Calculated properties

* (1 1 0) Sr2Ca surface (space group I4/mmm), slab thickness = 14.5 Å: HSE12 electronic density of states near the Fermi level (within about 0.2 eV) 1.004 states/eV per atom
* (1 0 0) CaLaZn surface (space group I4mm), slab thickness = 7.2 Å: WC electronic density of states near the Fermi level (within about 0.2 eV) 1.142 states/eV per atom
* (0001) MoPd2 surface (space group R-3m), slab thickness = 13.5 Å: MS-B86bl electronic density of states near the Fermi level (within about 0.2 eV) 1.054 states/eV per atom
* IrB (space group P-6m2): SOGGA electronic density of states near the Fermi level (within about 0.2 eV) 0.402 states/eV per atom, mean magnitude of the group velocity on the Fermi surface 4.235 10⁵ m/s